F on the N site paired with Mn on the Ga site (F_{N}–Mn_{Ga}) in α-GaN (charge +2, spin 2, about Cs symmetry, nucleus: Ga with 4 N at 1.93 to 1.97 Å, 3.02 Å from the atom with the most spin, mean of 2 alike) was studied in r²SCAN on HSE06 geometries (remark: the isotropic part lacks core polarization; in a test radical the isotropic part was over 25% off the all-electron value), where its gallium-69 contact hyperfine constant equals 14.8 MHz and its ⁶⁹Ga anisotropic hyperfine parameter b (A∥ = a + 2b) equals 1.22 MHz.
Re on the Ga site (Re_{Ga}) in β-Ga₂O₃ (space group C2/m, monoclinic) (charge +1, spin 3/2, on the Ga site with 6 O at a mean 2.00 Å, about Cs symmetry, nucleus: Ga with 6 O at 1.91 to 2.13 Å, 3.11 Å from the atom with the most spin, mean of 2 alike) was studied in r²SCAN on HSE06 geometries (remark: the isotropic part lacks core polarization; in a test radical the isotropic part was over 25% off the all-electron value), where its gallium-69 contact hyperfine constant equals 58.1 MHz and its ⁶⁹Ga anisotropic hyperfine parameter b (A∥ = a + 2b) equals 1.27 MHz.
A missing P atom paired with H in an interstitial position (v_{P}–Hᵢ) in zincblende GaP (space group F-43m, cubic) (charge -1, spin 1/2, about Cs symmetry, nucleus: Ga with 1 H at 2.29 Å and 3 P at 2.39 to 2.40 Å, with the most spin) was studied in HSE06 (remark: the isotropic part lacks core polarization), where its gallium-69 contact hyperfine constant equals 2409 MHz and its ⁶⁹Ga anisotropic hyperfine parameter b (A∥ = a + 2b) equals 73.3 MHz.
B on Ga's site next to interstitial H in zinc-blende GaAs (space group F-43m) (charge 0, spin 1/2, about C3v symmetry, nucleus: Ga with 4 As at 2.45 to 2.46 Å, 10.49 Å from the atom with the most spin, mean of 3 alike) was studied in HSE06 (remark: the isotropic part lacks core polarization), where its gallium-69 contact hyperfine constant equals 5.90 MHz and its ⁶⁹Ga anisotropic hyperfine parameter b (A∥ = a + 2b) equals 0.14 MHz.
Within r²SCAN on HSE06 geometries, Ga on the Al site paired with a missing Al atom (Ga_{Al}–v_{Al}) in theta-Al₂O₃ (charge -2, spin 1/2, on the Al site with 4 O at a mean 1.77 Å and the Al site with 4 O at a mean 1.77 Å, about C1 symmetry, nucleus: Ga with 4 O at 1.82 to 1.88 Å, part of the defect, 6.04 Å from the atom with the most spin) (remark: the isotropic part lacks core polarization; in a test radical the isotropic part was over 25% off the all-electron value) is found to have a gallium-69 contact hyperfine constant of -0.28 MHz and a ⁶⁹Ga anisotropic hyperfine parameter b (A∥ = a + 2b) of 0.08 MHz.